1. orthorhombic Ni6Ti5Mg (Immm, orthorhombic): BLYP (remark: doubtful: it includes the strain energy of another functional's geometry) E_form -0.37 eV/atom
2. monoclinic ordered Hf0.5Ti0.5VSe4 (C2/m, monoclinic): vdW-DF-cx (remark: doubtful: it includes the strain energy of another functional's geometry) E_form -0.98 eV/atom
3. rhombohedral Sn2Ni3Au2 (R-3m, rhombohedral): MACE-MPA-0 (machine-learned potential) E_form -0.11 eV/atom
4. rhombohedral CaGe2As2 (R-3m, rhombohedral), 2D sheet, 1-layer-thick film: PET-MAD-S 1.6 (machine-learned potential) (remark: doubtful: it includes the strain energy of another functional's geometry) E_form -0.34 eV/atom
5. trigonal TiTa2Ba3O9 (P-3m1, trigonal): SevenNet-l3i5 (machine-learned potential) E_form -2.98 eV/atom
6. trigonal ZnCd2S2Te (P3m1, trigonal): PET-OMat-S (machine-learned potential) E_form -0.59 eV/atom
7. Tl7InTe4 (P3m1): r²SCAN E_form -0.34 eV/atom
8. orthorhombic HfBaSe3 (Cmcm, orthorhombic): PBEsol E_form -1.58 eV/atom
9. rhombohedral Ti2PS2 (R-3m, rhombohedral), 2D sheet, 1-layer-thick film: LDA (remark: doubtful: it includes the strain energy of another functional's geometry) E_form -1.33 eV/atom
10. tetragonal ordered FeNi5As0.5P0.5 (I4/mmm, tetragonal): HSE06 (remark: doubtful: it includes the strain energy of another functional's geometry) E_form -0.26 eV/atom
11. tetragonal CrCu2S4 (I-42m, tetragonal): rVV10 E_form -0.49 eV/atom
12. orthorhombic HfSe5 (Cmcm, orthorhombic): HSE06+D3(BJ) E_form -0.75 eV/atom
13. tetragonal Zn3Zr2Hf (P4/mmm, tetragonal): PBEsol E_form -0.27 eV/atom
14. NiCu2Sn4 (C2/m): r²SCAN E_form -0.02 eV/atom
15. monoclinic TaLaO4 (C2/c, monoclinic): PBEsol E_form -3.33 eV/atom
16. FrLiZnPo2 (I-4m2): PET-MAD-S 1.6 (machine-learned potential) E_form -0.81 eV/atom
17. rhombohedral CdK4P2 (R-3m, rhombohedral): r2SCAN+D3(BJ) (remark: doubtful: it includes the strain energy of another functional's geometry) E_form -0.46 eV/atom
18. orthorhombic Al10Cu2PtAg3 (Amm2, orthorhombic): r²SCAN E_form -0.11 eV/atom
19. triclinic ordered Cs0.5K0.375Rb0.125CdSb0.5As0.5 (P1, triclinic): PBEsol E_form -0.39 eV/atom
20. Hf3Sc3Ru4Ga2 (I4/mmm): HSE06 E_form -0.84 eV/atom
21. monoclinic Zn3Cd3Se5Te (Cm, monoclinic): HSE06 E_form -0.76 eV/atom
22. monoclinic ordered CaAl0.25Ga0.75AsO (Cm, monoclinic): r²SCAN E_form -1.87 eV/atom
23. monoclinic Bi3Sc2SbTe9 (Cm, monoclinic): mBEEF (remark: doubtful: it includes the strain energy of another functional's geometry) E_form -0.56 eV/atom
24. PbGeSi3 (Imm2): HSE06 (remark: doubtful: it includes the strain energy of another functional's geometry) E_form 0.23 eV/atom
25. tetragonal Co3Al3Pt2Ir4 (I4/mmm, tetragonal): r²SCAN (remark: doubtful: it relaxed to a cell whose proportions differ from the given one's by over 8%) E_form -0.49 eV/atom
26. half-Heusler ZrIrAs (F-43m): r2SCAN+SOC (remark: doubtful: it includes the strain energy of another functional's geometry) E_form -1.06 eV/atom
27. hexagonal ZnSc6Te2 (P-62m, hexagonal): HSE06 (remark: doubtful: it includes the strain energy of another functional's geometry) E_form -0.70 eV/atom
28. monoclinic AgSrBaB2S6 (Cm, monoclinic): r²SCAN E_form -1.18 eV/atom
29. orthorhombic ordered SnS0.5Te0.5 (Pmc21, orthorhombic): LDA (remark: doubtful: it includes the strain energy of another functional's geometry) E_form -0.30 eV/atom
30. tetragonal CrW2TiN2 (P4mm, tetragonal): HSE06 (remark: doubtful: it includes the strain energy of another functional's geometry) E_form -0.51 eV/atom
31. rhombohedral InTeS2 (R-3m, rhombohedral): HSE06 (remark: doubtful: it includes the strain energy of another functional's geometry) E_form -0.29 eV/atom
32. tetragonal Bi2Eu3S4F4 (I4/mmm, tetragonal): HSE06+D3(BJ) (remark: doubtful: it includes the strain energy of another functional's geometry) E_form -2.47 eV/atom